First-principles data

Task: estimate the r2SCAN+rVV10 result for a surface Ru atom (bonded to 9 Ru, and to 2 C and Cr of the adsorbate; 0.1 Å above the adsorbate-free surface's top heavy atom; one of 2 alike) beside reacted Cr(CO)6 (split into C4CrO4 (on Ru) and 2 × CO (on Ru)) on pristine Ru(0001) (θ = 0.99 nm⁻²) (remark: other products may be lower).
Answer: smallest bond length d(Ru–Ru) 2.64 Å, longest Ru–Ru bond length 2.79 Å, shortest Ru–C bond length to the adsorbate 2.08 Å, longest Ru–C bond length to the adsorbate 2.28 Å and Ru–Cr bond length to the adsorbate 2.72 Å